First-principles data

[PBEsol+DMFT] molybdenum ruthenium germanide (MoRu₄Ge₃) [I4/mmm, no. 139]: computed Eg = 0.0 eV
[PET-OMat-S (machine-learned potential)] Gd-Co-In compound GdCoIn₅ [P4/mmm, no. 123]: ΔHf = -0.3 eV/atom
[DFT-PBEsol] gold copper telluride (AuCuTe) [Cmcm, no. 63]: ΔHf = 0.1 eV/atom
[MS0] MoPt [Pmma], +0.5% uniaxial strain along [100]: D(E) averaged from about 0.2 eV below to about 0.2 eV above EF = 0.607 states/eV per atom, ⟨vF⟩ = 4.191 10⁵ m/s, E_strain = 0.631 meV per atom, σ_uniaxial (tensile > 0) = 2.725 GPa
[TPSS] Mo-Ru compound Mo₂Ru₃ [I4/mmm, no. 139]: D(E) averaged from about 0.2 eV below to about 0.2 eV above EF = 1.225 states/eV per atom
[hybrid DFT (HSE06)] PbZn3Se3Te [Pmm2], on the lattice of PbCd3Se3Te: computed Eg = 1.8 eV
[TASK] CuAlTe2 [Fdd2]: computed Eg = 2.3 eV; vs lab value: CuAlTe2 (I-42d): band gap = 2.06 eV
[rVV10] C₃H₉ClSn [P2₁/m, no. 11] (remark: doubtful): mh* (harmonic average over directions) = 2.870 m_e
[hybrid DFT (HSE06)] strontium indium cadmium chloride (SrIn₂CdCl₆) [R3, no. 146]: computed Eg^dir = 4.471 eV, mh* (harmonic average over directions) = 4.648 m_e
[r2SCAN+rVV10] P₃Se₄ [R3̄m, no. 166]: density = 4.746 g/cc, nearest-neighbor distance averaged over all atoms = 2.565 Å, lattice parameter a = 3.726 Å, cell length c = 35.70 Å, mean bond length between the P site and its 6 nearest neighbours = 2.620 Å
[M06-SX] platinum silicide (Pt₂Si₃) [P6₃/mmc, no. 194], 4 GPa: D(E) averaged from about 0.2 eV below to about 0.2 eV above EF = 0.188 states/eV per atom
[DFT (r2SCAN)] bismuth hafnium oxide (Bi₁₂HfO₂₀) [I23, no. 197], ε_biax = +3.6% in the (001) plane, all other strains zero: electron effective mass = 0.61 m_e
[DFT (LDA)] C2H4FNS [P-1]: average volume per atom = 10 Å^3/atom
[DFT-PBEsol] MnFe [P4/nmm]: average volume per atom = 11 Å^3/atom
[DFT (r2SCAN)] Mg-Co-Sn compound Mg₂CoSn [P6₃/mmc, no. 194]: lattice parameter a = 4.390 Å, cell length c = 8.638 Å, density = 5.212 g/cc, nearest-neighbor distance averaged over all atoms = 2.677 Å, minimum distance from Mg to its nearest neighbors = 2.820 Å, maximum first-shell bond length around magnesium = 2.998 Å
[DFT-PBEsol] Mn-Co-Pt-Ni compound Mn₆CoPtNi₄ [Amm2, no. 38]: ΔHf = 0.0 eV/atom
[DFT (r2SCAN)] Bi₂GeN₂O₂ [P3̄m1, no. 164]: density = 7.523 g/cc, nearest-neighbor distance averaged over all atoms = 2.044 Å, lattice parameter a = 3.909 Å, cell length c = 9.186 Å, mean bond length between the Ge site and its 2 nearest neighbours = 1.692 Å
[MACE-MPA-0 (machine-learned potential)] Nb-Ir-Fe compound NbIr₂Fe [Cmcm, no. 63]: lowest optical phonon frequency at Γ (imaginary shown as negative) = 71.80 cm^-1
[PET-OMat-S (machine-learned potential)] vanadium silver oxide (V₂AgO₆) [P1̄, no. 2], 6 GPa: average volume per atom = 11 Å^3/atom
[DFT-PBEsol] Ga₄Al₃P₂As₅ [Imm2, no. 44]: average volume per atom = 22 Å^3/atom
[DFT-PBEsol] La-Co-Pb compound LaCoPb [P4/nmm, no. 129]: D(E) averaged from about 0.2 eV below to about 0.2 eV above EF = 0.983 states/eV per atom, degree of spin polarisation around EF = -10.35 %, maximum site-projected spin moment = 0.888 μB, orbital contribution to the magnetic moment of the most magnetic element = 0.091 μB, polycrystalline shear modulus in the Voigt-Reuss-Hill approximation = 19.37 GPa, Young's modulus (Voigt–Reuss–Hill average) = 52.74 GPa
[DFT (LDA)] Ti-Pd compound Ti₃Pd₅ [P4/mmm, no. 123] (remark: doubtful: it includes the strain energy of another functional's geometry): ΔHf = -0.6 eV/atom
[TASK] potassium thallium oxide (KTlO) [C2/m, no. 12], -3.6% axial strain in the [010] direction: computed Eg^dir = 3.264 eV
[WC] C₄H₁₆Cl₆N₂Pt [Immm, no. 71], -0.8% axial strain in the [100] direction (remark: doubtful): mh* (harmonic average over directions) = 4.734 m_e